GGA-PBEsol predicts that As3 Ga3 Mg1 Mn6 (P-6m2) has an average DOS within approximately ±0.4 eV of the Fermi level of 0.608 states/eV per atom, a spin polarisation in the vicinity of the Fermi level of -13.54 % and a highest spin magnetic moment among all atomic sites of 2.193 μ_B. PET-MAD-S 1.6 (machine-learned potential) predicts that PtPdF8 (C2) has a bulk modulus B of 36 GPa. GW (G0W0 from PBE) gives cadmium(II) fluoride (Fm-3m) (at the lattice parameters of HgF2) a theoretical energy band gap of 4.69 eV. As measured, unstrained CdF2 (cubic fluorite, Fm-3m) has a band gap of 8.0 eV. r2SCAN+SOC predicts that a two-dimensional (2D) nanosheet of ordered WSe1.5Te0.5 (remark: doubtful) has an ionization potential of 4.68 eV.